Calculated properties

hexagonal NbTe (P6₃/mmc) was studied in HISS (remark: without LO-TO splitting), where its maximum zone-center phonon frequency (no LO-TO splitting) equals 208 cm-1.

Within PET-OMAD-S (machine-learned potential), tetragonal Mo₅NbRu₂ (I4/mmm) (remark: without LO-TO splitting) is found to have a maximum zone-center phonon frequency (no LO-TO splitting) of 259 cm-1.